r2SCAN predicts that Ni substituting for Co (site 1 of 4) in CoCu (space group R3m) (25% Ni) has a density of states within about 0.4 eV of the Fermi level of 0.631 states/eV per atom, a spin polarisation near the Fermi level of -55.58 %, a net spin moment of the cell of 6.15 μB and a largest spin moment on one atom of 1.976 μB. PBEsol gives a tungsten-on-calcium substitution in calcium copper oxide CaCuO2 (space group #123) (12.5% W) a density of states within about 0.4 eV of the Fermi level of 0.302 states/eV per atom. BEEF-vdW predicts that a neutral Ca interstitial in CaMgCu2P2 (space group P-3m1) (24-atom cell) has a density of states within about 0.4 eV of the Fermi level of 0.250 states/eV per atom. HSE12s gives Ga substituting for Al (site 2 of 2) in La9Al3N2 (space group P-3m1) (1 in 6) a density of states within about 0.4 eV of the Fermi level of 0.653 states/eV per atom. r2SCAN predicts that the barium strontium rhodium oxide BaSrRhO3 (space group #12) has a density of states within about 0.4 eV of the Fermi level of 0.369 states/eV per atom. LDA gives Mg6Pd2Cu (space group P-3m1) a density of states within about 0.4 eV of the Fermi level of 0.330 states/eV per atom. HSE06 gives intermetallic Sr2ZnIn2 (space group #12) a density of states within about 0.4 eV of the Fermi level of 0.555 states/eV per atom. SG4 predicts that neutral antisite vanadium on the tantalum sublattice (site 1 of 3) in tantalum niobium vanadium nitride Ta4NbVN6 (space group #174) (36-atom cell) has a density of states within about 0.4 eV of the Fermi level of 0.207 states/eV per atom.